Simulation summary

Within HSE06 on r2SCAN geometries, a hydroxyl's O at interstitial H (charge -1; with two electrons trapped on metals) in amorphous mixed oxide of indium, gallium and zinc in the atomic proportions 1:4:1 (remark: such values missed their lab check; a learned potential made the glass; some sites may ionize in a larger cell; some sites aren't minima in HSE06; most sites include a lasting rearrangement of the glass; most sites are probably less stable than at charge +1) is found to have an unsigned ¹⁷O QCC (C_Q), avg. of the 4 O(1 In, 2 Ga) sites of 5.45 MHz and a size of the quadrupole coupling C_Q of ¹⁷O, mean over the 4 sites where it's bonded to 1 In, 1 Ga and 1 Zn of 5.68 MHz.